Computed values

Task: estimate the r2SCAN with independent particles and HSE06's gap result for GeO5Sr3 (I4cm).
Answer: Vd 46.3, variation of the optical absorption onset with polarisation 0.14 eV, high-frequency dielectric constant ε∞ in the independent-particle approximation 3.27, theoretical maximum solar cell efficiency for a film 500 nm thick 0.0 % and α at λ = 589 nm 0.00 per μm

Task: estimate the r2SCAN+U+rVV10 with independent particles and r2SCAN+U+rVV10's gap result for Br6Cs2KMo (Fm-3m).
Answer: Vd 20.6 and high-frequency dielectric constant ε∞ in the independent-particle approximation 3.38

Q: What does r2SCAN with independent particles and HSE06's gap give for gamma-H2Mg?
A: The Vd is 24.6, the variation of the optical absorption onset with polarisation is 0.49 eV, the high-frequency dielectric constant ε∞ in the independent-particle approximation is 3.50, the theoretical maximum solar cell efficiency for a film 500 nm thick is 0.0 % and the α at λ = 589 nm is 0.00 per μm.

Q: What does r2SCAN with independent particles and HSE06's gap give for Ga8O14Si (Pmc2_1)?
A: The Vd is 43.6, the variation of the optical absorption onset with polarisation is 0.16 eV, the high-frequency dielectric constant ε∞ in the independent-particle approximation is 2.99, the theoretical maximum solar cell efficiency for a film 500 nm thick is 0.0 % and the α at λ = 589 nm is 0.00 per μm.

Task: estimate the r2SCAN with independent particles and HSE06's gap result for Ba3MnO9Ta2 (P-3m1).
Answer: Vd 37.7, high-frequency dielectric constant ε∞ in the independent-particle approximation 4.14, theoretical maximum solar cell efficiency for a film 30 nm thick 0.0 % and α at λ = 589 nm 0.00 per μm

Task: estimate the an independent-particle absorption spectrum (r2SCAN, shifted to HSE06's gap) result for SrPrCuGaO5 (Cc) (remark: 4f levels left out).
Answer: Vd 17.8, static birefringence Δn (IPA) 0.178, variation of the optical absorption onset with polarisation 0.00 eV, long-wavelength refractive index (IPA) 1.99, high-frequency dielectric constant ε∞ in the independent-particle approximation 3.96 and calculated energy of the absorption threshold above the fundamental gap 0.72 eV

Q: What does r2SCAN+rVV10 with independent particles and HSE06's gap give for chalcopyrite AgAlS2?
A: The Vd is 18.8, the variation of the optical absorption onset with polarisation is 0.28 eV, the high-frequency dielectric constant ε∞ in the independent-particle approximation is 5.19, the theoretical maximum solar cell efficiency for a film 500 nm thick is 2.0 % and the α at λ = 589 nm is 0.00 per μm.

Q: What does r2SCAN with independent particles and HSE06's gap give for La2O7Sn2 (Fd-3m)?
A: The Vd is 38.3, the variation of the optical absorption onset with polarisation is 0.00 eV, the high-frequency dielectric constant ε∞ in the independent-particle approximation is 3.92, the theoretical maximum solar cell efficiency for a film 500 nm thick is 0.0 % and the α at λ = 589 nm is 0.00 per μm.

Task: estimate the r2SCAN with independent particles and HSE06's gap result for orthorhombic GaO5ScSr2.
Answer: Vd 40.1

Q: What does r2SCAN with independent particles and HSE06's gap give for Ba2SeO5 (Pnma)?
A: The Vd is 48.9, the variation of the optical absorption onset with polarisation is 0.52 eV, the high-frequency dielectric constant ε∞ in the independent-particle approximation is 3.51, the theoretical maximum solar cell efficiency for a film 500 nm thick is 0.0 % and the α at λ = 589 nm is 0.00 per μm.

Task: estimate the r2SCAN with independent particles and HSE06's gap result for MgS2Zn (P-4m2).
Answer: Vd 21.8, variation of the optical absorption onset with polarisation 0.00 eV, high-frequency dielectric constant ε∞ in the independent-particle approximation 4.50, theoretical maximum solar cell efficiency for a film 500 nm thick 0.2 % and α at λ = 589 nm 0.00 per μm

Task: estimate the r2SCAN+rVV10 with independent particles and HSE06's gap result for GeMg2N4Si (Pc).
Answer: Vd 38.7, variation of the optical absorption onset with polarisation 0.25 eV, high-frequency dielectric constant ε∞ in the independent-particle approximation 4.12, theoretical maximum solar cell efficiency for a film 500 nm thick 0.0 % and α at λ = 589 nm 0.00 per μm

Task: estimate the r2SCAN with independent particles and HSE06's gap result for zircon-type HfO4Si.
Answer: Vd 62.4, variation of the optical absorption onset with polarisation 0.00 eV, high-frequency dielectric constant ε∞ in the independent-particle approximation 3.46, theoretical maximum solar cell efficiency for a film 500 nm thick 0.0 % and α at λ = 589 nm 0.00 per μm
Experimentally, HfO4Si (phase not stated) has an electronic permittivity of 3.8.

Task: estimate the r2SCAN with independent particles and HSE06's gap result for double perovskite AlO6SbSr2.
Answer: Vd 53.4, variation of the optical absorption onset with polarisation 0.00 eV, high-frequency dielectric constant ε∞ in the independent-particle approximation 3.46, theoretical maximum solar cell efficiency for a film 500 nm thick 0.0 % and α at λ = 589 nm 0.00 per μm

Task: estimate the an independent-particle absorption spectrum (r2SCAN, shifted to HSE06's gap) result for MnO6Sn2 (Pbcn).
Answer: Vd 16.1, photon energy at α = 1 × 10⁴ cm⁻¹ 3.24 eV, static birefringence Δn (IPA) 0.070, variation of the optical absorption onset with polarisation 0.08 eV, long-wavelength refractive index (IPA) 2.22 and high-frequency dielectric constant ε∞ in the independent-particle approximation 4.91

Q: What does r2SCAN with independent particles and HSE06's gap give for Pb(C3H2O2N3)Br·H2O (Pna2_1)?
A: The Vd is 27.3, the variation of the optical absorption onset with polarisation is 0.17 eV, the high-frequency dielectric constant ε∞ in the independent-particle approximation is 3.24, the theoretical maximum solar cell efficiency for a film 500 nm thick is 0.0 % and the α at λ = 589 nm is 0.00 per μm.